Calculated properties

Task: estimate the transition-state theory on r2SCAN+rVV10 result for the reaction Hf(NMe2)4 → C8H23HfN4* + H* (by C-H scission; Hf(NMe2)4 = tetrakis(dimethylamido)hafnium) at a full inhibitor layer of isopropanol (bound by iPrOH → C3H7O* + ½ H2; 3.4 per nm²) on bare copper(111) (1.48 nm² supercell, gas pressure 10 Pa) (remark: not checked against measurements; assumes that the H is carried off; with estimated vibrations).
Answer: log10 of the site-normalized net reaction rate in s⁻¹ at 150 °C, with competing channels neglected -13.2, log10 of the site-normalized net reaction rate in s⁻¹ at 250 °C, with competing channels neglected -11.7 and log10 of the site-normalized net reaction rate in s⁻¹ at 350 °C, with competing channels neglected -10.7

Q: What does transition-state theory on rev-vdW-DF2//r2SCAN+rVV10 give for the reaction Si-H* + Hf(MeCp)2Me(OMe) → Si-OMe* + HfH(MeCp)2Me (Hf(MeCp)2Me(OMe) = methoxo(methyl)bis(methylcyclopentadienyl)hafnium) on α-cristobalite SiO2(101) slab with 4.9 Si-H terminations per nm² of surface (1.63 nm² supercell, gas pressure 10 Pa) (remark: this method missed its lab check on sticking probabilities; a lower path may exist)?
A: The log10 of the site-normalized net reaction rate in s⁻¹ at 150 °C, with competing channels neglected is -13.4, the log10 of the site-normalized net reaction rate in s⁻¹ at 250 °C, with competing channels neglected is -11.7, the log10 of the site-normalized net reaction rate in s⁻¹ at 350 °C, with competing channels neglected is -10.5 and the log10 of the site-normalized net reaction rate in s⁻¹ at 450 °C, with competing channels neglected is -9.6.

Q: What does transition-state theory on optB88-vdW//r2SCAN+rVV10 give for the reaction Hf(NMe2)4 → C8H23HfN4* + H* (by C-H scission; Hf(NMe2)4 = tetrakis(dimethylamido)hafnium) on bare ruthenium(10-10) (0.92 nm² supercell, gas pressure 10 Pa) (remark: r2SCAN+rVV10 missed its lab check on sticking probabilities; crowded by its periodic images; its electronic state is in doubt; r2SCAN+rVV10's magnetism here may be an artefact)?
A: The log10 of the site-normalized net reaction rate in s⁻¹ at 150 °C, with competing channels neglected is 4.1, the log10 of the site-normalized net reaction rate in s⁻¹ at 250 °C, with competing channels neglected is 4.1, the log10 of the site-normalized net reaction rate in s⁻¹ at 350 °C, with competing channels neglected is 4.0 and the log10 of the site-normalized net reaction rate in s⁻¹ at 450 °C, with competing channels neglected is 4.0.

Q: What does transition-state theory on ωB97M-V//r2SCAN+rVV10 give for the reaction HfCl4 → HfCl3* + Cl* at a full inhibitor layer of FC6H4NH2 (bound by FC6H4NH2 + OH* → C6H5NF* + H2O; 3.3 per nm²) on amorphous HfO2 surface bearing 6.7 OH groups per nm² (1.19 nm² supercell, gas pressure 10 Pa) (remark: not checked against measurements; from a constrained structure, not a true saddle; one patch of a glass that a learned potential made; the top may be a constrained point on the way into the layer; the top of the way in, as none of the reaction's own was located; with estimated vibrations)?
A: The log10 of the site-normalized net reaction rate in s⁻¹ at 150 °C, with competing channels neglected is -1.1, the log10 of the site-normalized net reaction rate in s⁻¹ at 250 °C, with competing channels neglected is -1.0 and the log10 of the site-normalized net reaction rate in s⁻¹ at 350 °C, with competing channels neglected is -1.0.

Task: estimate the transition-state theory on rev-vdW-DF2//r2SCAN+rVV10 result for the reaction RuO4 → RuO3* + O* at a full inhibitor layer of methanesulfonic acid (bound by MeSO3H → CH3SO3* + ½ H2; 5.6 per nm²), less one molecule per cell, on bare TiN(100) (1.78 nm² cell, gas at 10 Pa) (remark: not checked against measurements; a higher saddle may lie on the way; no saddle was found; the product can fall back, so it assumes a further step that takes 1 s; the products lie above the transition state; with estimated vibrations).
Answer: log10 of the site-normalized net reaction rate in s⁻¹ at 150 °C, with competing channels neglected -18.7, log10 of the site-normalized net reaction rate in s⁻¹ at 250 °C, with competing channels neglected -15.1 and log10 of the site-normalized net reaction rate in s⁻¹ at 350 °C, with competing channels neglected -12.7

Q: What does transition-state theory on r2SCAN+rVV10 give for the reaction O-H* + MoF6 → O-MoF5* + HF at a full inhibitor layer of ethanol (bound by EtOH + OH* → C2H5O* + H2O; 5.4 per nm²) on amorphous Al2O3 surface bearing 7.2 OH groups per nm² (1.11 nm² supercell, gas pressure 10 Pa) (remark: not checked against measurements; from a constrained structure, not a true saddle; one patch of a glass that a learned potential made; the slab has a lower form; with estimated vibrations)?
A: The log10 of the site-normalized net reaction rate in s⁻¹ at 250 °C, with competing channels neglected is 1.0, the log10 of the site-normalized net reaction rate in s⁻¹ at 400 °C, with competing channels neglected is 0.6 and the log10 of the site-normalized net reaction rate in s⁻¹ at 550 °C, with competing channels neglected is 0.3.

Q: What does transition-state theory on rev-vdW-DF2//r2SCAN+rVV10 give for the reaction [C3H5O]* + Hf(NMe2)4 → NMe2* + [C3H5O]Hf(NMe2)3 (Hf(NMe2)4 = tetrakis(dimethylamido)hafnium) at a full inhibitor layer of acetone (bound by acetone → C3H5O* + ½ H2; 4.7 per nm²) on bare tungsten(110) (1.48 nm² supercell, gas pressure 10 Pa) (remark: not checked against measurements; with estimated vibrations)?
A: The log10 of the site-normalized net reaction rate in s⁻¹ at 150 °C, with competing channels neglected is -22.1, the log10 of the site-normalized net reaction rate in s⁻¹ at 250 °C, with competing channels neglected is -19.2 and the log10 of the site-normalized net reaction rate in s⁻¹ at 350 °C, with competing channels neglected is -17.1.

Task: estimate the transition-state theory on HSE06-D3(BJ)//r2SCAN+rVV10 result for the reaction [C2H4S2]H* + Hf(NMe2)4 → [C2H4S2]Hf(NMe2)3* + HNMe2 (Hf(NMe2)4 = tetrakis(dimethylamido)hafnium) at a full inhibitor layer of 1,2-ethanedithiol (bound by ethanedithiol + NH2* → C2H5S2* + NH3; 3.4 per nm²) on amorphous Si3N4 with 4.3×10¹⁴ cm⁻² NH2 and 4.3×10¹⁴ cm⁻² NH (1.16 nm² supercell, gas pressure 10 Pa) (remark: not checked against measurements; its edge-sharing tetrahedra may be unusually reactive; one patch of a glass that a learned potential made; the reference layer relaxed to a lower form; the slab has a lower form; the top may be a constrained point on the way into the layer; with estimated vibrations).
Answer: log10 of the site-normalized net reaction rate in s⁻¹ at 150 °C, with competing channels neglected 3.8, log10 of the site-normalized net reaction rate in s⁻¹ at 250 °C, with competing channels neglected 2.7 and log10 of the site-normalized net reaction rate in s⁻¹ at 350 °C, with competing channels neglected 1.8

Task: estimate the transition-state theory on rev-vdW-DF2//r2SCAN+rVV10 result for the reaction CH3O3S* → CH3O2S* + O* at a full inhibitor layer of methanesulfonic acid (bound by MeSO3H → CH3SO3* + ½ H2; 5.9 per nm²) on bare molybdenum(110) (in-plane cell area 1.54 nm²) (remark: r2SCAN+rVV10 missed its lab check on layers' densities and losses; faster ways of decomposing weren't searched; the product can fall back, so it assumes a further step that takes 1 s; the products may lie far above their lowest places; with estimated vibrations).
Answer: log10 of the site-normalized net reaction rate in s⁻¹ at 150 °C, with competing channels neglected -1.9, log10 of the site-normalized net reaction rate in s⁻¹ at 250 °C, with competing channels neglected -1.5, log10 of the site-normalized net reaction rate in s⁻¹ at 350 °C, with competing channels neglected -1.3 and log10 of the site-normalized net reaction rate in s⁻¹ at 450 °C, with competing channels neglected -1.1